First-principles data

We ran r²SCAN+rVV10 on one Ne atom in amorphous SiOCN with 11 at.% H (Si40O40N18C10H14 model) (geometry: transition state, site: bottleneck of one cell, ring atoms: 9 Si, 6 N, 3 O, center to nearest atom of undisturbed glass: 1.61 Å, closest contact: Ne–H 1.99 Å) (remark: the glass is a bond-switching model) and found that its neon partial charge from Bader analysis is -0.03 e, its maximum host-atom displacement is 0.47 Å and its distortion energy of the glass matrix is 0.10 eV.
When one Ne atom in amorphous Nb2O5 (at one cell's lowest site, centred 2.89 Å from the nearest atom of the undisturbed glass, closest contact Ne to O 2.91 Å, at rest) is calculated with r²SCAN+rVV10 (remark: a learned potential made the glass), the neon partial charge from Bader analysis is -0.02 e, the maximum host-atom displacement is 0.01 Å and the distortion energy of the glass matrix is 0.00 eV.
We ran r²SCAN+rVV10 on one Ne atom in a-SiN:H with 20 at.% H (Si44N62H26 model) (site of lowest insertion energy in one supercell, nearest atom of the unperturbed glass 2.65 Å from its center, tightest contact Ne–H 2.65 Å, thermal motion neglected) (remark: the glass is a bond-switching model) and found that its neon partial charge from Bader analysis is -0.02 e, its maximum host-atom displacement is 0.02 Å and its distortion energy of the glass matrix is 0.00 eV.
We ran r²SCAN+rVV10 on one Ne atom in glassy HfO2 (site of lowest insertion energy in one supercell, nearest atom of the unperturbed glass 2.29 Å from its center, tightest contact Ne–O 2.43 Å, thermal motion neglected) (remark: a learned potential made the glass) and found that its neon partial charge from Bader analysis is -0.05 e, its maximum host-atom displacement is 0.16 Å and its distortion energy of the glass matrix is 0.09 eV.
We ran r²SCAN+rVV10 on one Ne atom in hydrogenated amorphous silicon carbon nitride (SiCN:H) with 21 at.% H (model composition Si46N32C26H28) (geometry: transition state, site: bottleneck of one cell, ring atoms: 9 Si, 4 C, 5 N, center to nearest atom of undisturbed glass: 1.45 Å, closest contact: Ne–H 1.82 Å) (remark: the glass is a bond-switching model) and found that its neon partial charge from Bader analysis is -0.05 e, its maximum host-atom displacement is 0.84 Å and its distortion energy of the glass matrix is 0.39 eV.
We ran r²SCAN+rVV10 on one Ne atom in glassy Al2O3 (TS geometry at one supercell's bottleneck, ringed by 5 Al and 5 O atoms and centred 1.81 Å from the nearest atom of the empty host, with a closest Ne–O contact of 2.13 Å) (remark: a learned potential made the glass; bonds of the glass change) and found that its neon partial charge from Bader analysis is -0.08 e, its maximum host-atom displacement is 0.43 Å and its distortion energy of the glass matrix is 0.76 eV.
We ran r²SCAN+rVV10 on one Ne atom in organosilica glass (SiCOH) with equimolar CH3 and Si (model composition Si22C22O33H66) (site of lowest insertion energy in one supercell, nearest atom of the unperturbed glass 2.6 Å from its center, tightest contact Ne–H 2.62 Å, thermal motion neglected) (remark: the glass is a bond-switching model) and found that its neon partial charge from Bader analysis is -0.02 e, its maximum host-atom displacement is 0.06 Å and its distortion energy of the glass matrix is 0.00 eV.
When one Ne atom in PSG with a 1:8 P:Si atomic ratio (modeled as Si32P4O74) (site of lowest insertion energy in one supercell, nearest atom of the unperturbed glass 2.95 Å from its center, tightest contact Ne–O 2.96 Å, thermal motion neglected) is calculated with r²SCAN+rVV10 (remark: the glass is a bond-switching model), the neon partial charge from Bader analysis is -0.02 e, the maximum host-atom displacement is 0.01 Å and the distortion energy of the glass matrix is 0.00 eV.
When one Ne atom in amorphous silicon oxycarbide with 9% C and no H (modelled as Si42C10O64) (at one cell's lowest site, centred 3.09 Å from the nearest atom of the undisturbed glass, closest contact Ne to O 3.10 Å, at rest) is calculated with r²SCAN+rVV10 (remark: the glass is a bond-switching model), the neon partial charge from Bader analysis is -0.01 e, the maximum host-atom displacement is 0.01 Å and the distortion energy of the glass matrix is 0.00 eV.
We ran r²SCAN+rVV10 on one Ne atom in Si30C10O55H30 model of organosilicate glass (SiCOH) with a methyl-to-silicon ratio of 1:3 (transition-state geometry, bottleneck of one supercell, Si11O11 ring, centered 1.74 Å from the nearest atom of the pristine host, shortest guest–host distance 2.16 Å for Ne···H) (remark: the glass is a bond-switching model) and found that its neon partial charge from Bader analysis is -0.03 e, its maximum host-atom displacement is 0.48 Å and its distortion energy of the glass matrix is 0.14 eV.
We ran r²SCAN+rVV10 on one Ne atom in hydrogenated amorphous silicon, with 10% H (modelled as H12Si108) (at one cell's bottleneck, in a ring of 9 Si atoms, centred 2.25 Å from the nearest atom of the undisturbed glass, closest contact Ne to Si 2.47 Å, at the transition state) (remark: a learned potential made the glass) and found that its neon partial charge from Bader analysis is -0.13 e, its maximum host-atom displacement is 0.30 Å and its distortion energy of the glass matrix is 0.56 eV.
We ran r²SCAN+rVV10 on one Ne atom in fluorosilicate glass (SiOF) with 7% F (modelled as Si36F8O68) (at one cell's lowest site, centred 3.19 Å from the nearest atom of the undisturbed glass, closest contact Ne to O 3.19 Å, at rest) (remark: the glass is a bond-switching model) and found that its neon partial charge from Bader analysis is -0.01 e, its maximum host-atom displacement is 0.01 Å and its distortion energy of the glass matrix is 0.00 eV.
We ran r²SCAN+rVV10 on one Ne atom in glassy TiO2 (site of lowest insertion energy in one supercell, nearest atom of the unperturbed glass 2.58 Å from its center, tightest contact Ne–O 2.65 Å, thermal motion neglected) (remark: a learned potential made the glass) and found that its neon partial charge from Bader analysis is -0.03 e, its maximum host-atom displacement is 0.08 Å and its distortion energy of the glass matrix is 0.02 eV.
We ran r²SCAN+rVV10 on one Ne atom in hydrogenated amorphous silicon carbide (SiC:H) with 42% H (modelled as Si40C44H60) (at one cell's lowest site, centred 2.33 Å from the nearest atom of the undisturbed glass, closest contact Ne to H 2.38 Å, at rest) (remark: the glass is a bond-switching model) and found that its neon partial charge from Bader analysis is -0.03 e, its maximum host-atom displacement is 0.13 Å and its distortion energy of the glass matrix is 0.01 eV.
When one Ne atom in amorphous Si3N4 (at one cell's bottleneck, in a ring of 5 Si and 5 N atoms, centred 1.18 Å from the nearest atom of the undisturbed glass, closest contact Ne to N 2.20 Å, at the transition state) is calculated with r²SCAN+rVV10 (remark: a learned potential made the glass; bonds of the glass change), the neon partial charge from Bader analysis is -0.08 e, the maximum host-atom displacement is 1.26 Å, the distortion energy of the glass matrix is 2.37 eV and the residual strain energy after gas removal is 1.69 eV.
When one Ne atom in Si32C16O48H32 model of organosilicate glass (SiCOH) in which one bridge in four is CH2 (site of lowest insertion energy in one supercell, nearest atom of the unperturbed glass 2.56 Å from its center, tightest contact Ne–H 2.60 Å, thermal motion neglected) is calculated with r²SCAN+rVV10 (remark: the glass is a bond-switching model), the neon partial charge from Bader analysis is -0.02 e, the maximum host-atom displacement is 0.06 Å and the distortion energy of the glass matrix is 0.00 eV.
When one Ne atom in hydrogenated amorphous silicon carbon nitride (SiCN:H) with 39 at.% H (model composition Si36N22C28H54) (geometry: transition state, site: bottleneck of one cell, ring atoms: 13 Si, 10 C, 3 N, center to nearest atom of undisturbed glass: 2 Å, closest contact: Ne–H 2.12 Å) is calculated with r²SCAN+rVV10 (remark: the glass is a bond-switching model), the neon partial charge from Bader analysis is -0.03 e, the maximum host-atom displacement is 0.48 Å and the distortion energy of the glass matrix is 0.07 eV.
When one Ne atom in densified SiO2 glass (at the saddle point of the hop through one cell's limiting aperture, centered 1.93 Å from the closest atom of the undeformed glass, nearest contact Ne–O 2.20 Å) is calculated with r²SCAN+rVV10 (remark: the glass is a bond-switching model), the neon partial charge from Bader analysis is -0.04 e, the maximum host-atom displacement is 0.31 Å and the distortion energy of the glass matrix is 0.42 eV.
When one Ne atom in glassy HfSiO4 (transition state for passage through the bottleneck of one cell (ring of 4 Hf, 2 Si and 6 O), centred 1.99 Å from the nearest atom of the undeformed glass, tightest contact Ne to O at 2.41 Å) is calculated with r²SCAN+rVV10 (remark: a learned potential made the glass), the neon partial charge from Bader analysis is -0.04 e, the maximum host-atom displacement is 0.43 Å and the distortion energy of the glass matrix is 0.19 eV.
We ran r²SCAN+rVV10 on one Ne atom in amorphous Si36O75H6 cell representing SiO2 with one OH per six silicon atoms (transition-state geometry, bottleneck of one supercell, Si13O13 ring, centered 1.86 Å from the nearest atom of the pristine host, shortest guest–host distance 2.26 Å for Ne···H) (remark: the glass is a bond-switching model; the top is approximate, as no saddle converged) and found that its neon partial charge from Bader analysis is -0.03 e, its maximum host-atom displacement is 0.59 Å and its distortion energy of the glass matrix is 0.13 eV.
We ran r²SCAN+rVV10 on one Ne atom in glassy Si4O5N2 (transition state for passage through the bottleneck of one cell (ring of 6 Si, 3 N and 3 O), centred 2.05 Å from the nearest atom of the undeformed glass, tightest contact Ne to O at 2.38 Å) (remark: a learned potential made the glass; the top is approximate, as no saddle converged) and found that its neon partial charge from Bader analysis is -0.04 e, its maximum host-atom displacement is 0.38 Å and its distortion energy of the glass matrix is 0.22 eV.